Hf3VSe6Te2 (Pm) | TASK | DOS within ~0.4 eV of EF 0.397 states/eV per atom | spin polarization P close to the Fermi level 62.81 % | largest atomic spin magnetic moment 1.977 Bohr magnetons
Ni-Au-Ga compound Ni2AuGa (Pmma), (001) surface plane, 12.3 Å thick | DFT-HSE06 | workfunction 4.84 eV